DFT results

We ran r2SCAN+rVV10 on a full inhibitor layer of ethanol (bound by EtOH → C2H5O* + ½ H2) on clean TiN(100) (1.78 nm² cell, 6.7 molecules per nm²) and found that its mean length of the O-Ti bonds to the surface is 1.82 Å, its mean Bader charge of a molecule's largest adsorbed fragment is -0.54 e and its change in the cell's dipole moment from the uninhibited surface (positive if its positive end points outward) is -0.56 e Å.